Simulation summary

OFR2 predicts that HfTaS₂Se₂ (C2/m, No. 12) (biaxially strained by -0.75% in the (100) plane) has a near-Fermi-level density of states (DOS, window half-width ≈ 0.2 eV) of 0.355 states/eV per atom. r2SCAN+SOC gives Ta2Zn2C (R-3m) a near-Fermi-level density of states (DOS, window half-width ≈ 0.2 eV) of 0.329 states/eV per atom. DFT-LDA predicts that HfW2Se8 (P-3m1) has an effective mass of electrons of 0.56 m_e. DFT-LDA predicts that La2PbI2 (R-3m) (-0.5% biaxial strain in the (001) plane) has a computed minimum vertical band gap of 0.394 eV. DFT-LDA gives TiPtSn2S8 (P2/m) (remark: doubtful: the gap is so narrow that the bands may be inverted) an effective mass of electrons of 0.95 m_e. DFT (r2SCAN) gives Sc₃RuCo₂Ga₃ intermetallic (P6̄2m, No. 189) (remark: doubtful) a magnetization M of 0.16 μ_B/atom. WC gives GaAlPAs (Pmm2, No. 25) (biaxially strained by -2% in the (001) plane) a computed energy gap of 0.92 eV. PET-OMat-S (machine-learned potential) gives Rb2TlGaCl6 (P4/mmm) a single-crystal elastic constant C44 of 5.26 GPa, a νH of 0.324, a polycrystalline P-wave velocity of 3.025 km/s, a transverse sound velocity vt of the polycrystalline aggregate of 1.544 km/s and a θD from the mean sound velocity of 163.1 K.